amorphous SiO$_{2}$ with 4.1 OH/nm², band of the bend of OH bonded to Si (mixed with the motion of the slab's own bonds; the higher in wavenumber of 2 such; one mode per cell) at the reacting site before the step O-H* + SiPh(OMe)3 → O-SiPh(OMe)2* + MeOH, 1.5 nm² per periodic cell | r²SCAN+rVV10 (remark: such values missed their lab check in r2SCAN+rVV10; one small patch, and a learned potential made the glass; less sure, as it couples to atoms that were held) | band position (harmonic approximation) 868 cm⁻¹